First-principles data

Ag3AuTeSe [R3, rhombohedral], (0001) biaxial strain, ε = -0.8%; DFT (r2SCAN); energy difference ΔE with respect to the unstrained lattice 0.850 meV/atom; mean in-plane normal stress in the tension-positive convention -0.694 GPa